Simulation summary

compound  symmetry  system  functional  remark  result
CdS$_{5}$Zn$_{4}$  Imm2, No. 44  (010) surface plane, 9.6 Å thick layer  r2SCAN+D4  -  surface energy 0.65 J/m²
AlCu$_{2}$  I4$_{1}$/amd, No. 141  (001) surface plane, 5.6 Å thick layer  HSE06  doubtful: it includes the strain energy of another functional's geometry  surface energy 1.51 J/m²
Ag$_{2}$Au$_{2}$BaSe$_{8}$Sn$_{2}$Sr  P2, No. 3  -  HSE06  -  formation energy -0.81 eV per atom
trirutile NiO$_{6}$Ta$_{2}$  -  Ni-site Re (ReNi), 1 out of 4  B3LYP  doubtful  calculated widest gap near the Fermi level 1.592 eV
Al$_{23}$O$_{36}$Rh  Cm, No. 8  -  HSE06  -  lattice constant a 14.23 Å; lattice constant b 8.761 Å; lattice constant c 11.25 Å
Hf3TiSe8  -  neutral Se vacancy (site 4 of 4) in a sheet, 36-atom cell, from the pure elements  MACE-MPA-0 (machine-learned potential)  -  formation energy 2.33 eV
La$_{3}$N$_{6}$Ta$_{2}$  I4/mmm, No. 139  (101) surface plane, 4.0 Å thick layer  r2SCAN+SOC  doubtful: it includes the strain energy of another functional's geometry  surface energy 1.31 J/m²
Hf$_{3}$Zn$_{2}$  P4/mmm, No. 123  (101) surface plane, 9.5 Å thick layer  optPBE-vdW  doubtful: it includes the strain energy of another functional's geometry  surface energy 1.88 J/m²
AlAuTi  P$\bar{6}$m2, No. 187  (11$\bar{2}$0) surface plane, 8.7 Å thick layer  PBEsol  -  density of states within about 0.2 eV of the Fermi level 1.155 states/eV per atom
Ca$_{4}$GeN$_{8}$Sn$_{3}$  R$\bar{3}$m, No. 166  Sn-site Bi (BiSn), 1 out of 6  mBEEF  doubtful: it includes the strain energy of another functional's geometry  substitution energy 2.75 eV
TiIrZn2  F-43m  (110) surface, 8.6 Å film  PET-MAD-S 1.6 (machine-learned potential)  doubtful: the cells may differ in a second way, such as a distortion that only some of them made, so their differences needn't come from the stated change  surface energy 1.70 J/m²
C$_{15}$Nb$_{4}$PSi$_{4}$Ta$_{8}$  P3m1, No. 156  -  HSE06  -  density of states within about 0.4 eV of the Fermi level 0.288 states/eV per atom
In2Ga4P5As  P3m1  -  PBEsol  -  formation energy -0.30 eV per atom
MoNi$_{2}$Pt  I4/mmm, No. 139  (100) surface plane, 3.7 Å thick layer  HSE06  -  density of states within about 0.2 eV of the Fermi level 0.714 states/eV per atom
CsLaTe$_{2}$  R3m, No. 160  -  r²SCAN  -  calculated widest gap near the Fermi level 2.101 eV; calculated gap between filled and empty levels 2.101 eV
C$_{3}$Ta$_{2}$Ti  Pmmm, No. 47  -  r2SCAN+SOC  -  density of states within about 0.4 eV of the Fermi level 0.300 states/eV per atom